| formula | symmetry | system | method | remark | isotropic ²⁹Si hyperfine coupling a [MHz] | axial ²⁹Si hyperfine coupling b (A∥ = a + 2b) [MHz] |
|---|---|---|---|---|---|---|
| 4H-SiC | P63mc, hexagonal | point defect W_i, 4H polytype, charge +1, spin 1/2, about C3v symmetry, nucleus: Si with 4 C at 1.86 to 1.89 Å, 4.93 Å from the atom with the most spin, mean of 3 alike | r²SCAN on HSE06 geometries | the isotropic part lacks core polarization | -6.93 | -0.40 |
| diamond cubic Si | Fd-3m, cubic | (Sb_Si + Va_Si) complex, charge -2, spin 1/2, about D3d symmetry, nucleus: Si with 4 Si at 2.36 to 2.39 Å, 2.39 Å from the atom with the most spin, mean of 6 alike | DD-PBE0 on HSE06 geometries | probably depends on the cell's size; sensitive to the k-mesh; rough, as it's sensitive to the k-mesh; the isotropic part lacks core polarization | -9.71 | -2.47 |
| beta-Si3N4 | - | (P_Si + H_i) complex, charge +1, spin 1/2, about C1 symmetry, nucleus: Si with 4 N at 1.73 to 1.74 Å, 2.66 Å from the atom with the most spin | r²SCAN on HSE06 geometries | this charge is never the stable one; the isotropic part lacks core polarization | -3.27 | -0.51 |
| alpha-quartz SiO2 | P3221, trigonal | (Ge_Si + O_i) complex, charge +2, spin 1, about C1 symmetry, nucleus: Si with 4 O at 1.55 to 1.93 Å, 2.77 Å from the atom with the most spin | r²SCAN on HSE06 geometries | the isotropic part lacks core polarization | -9.18 | -2.53 |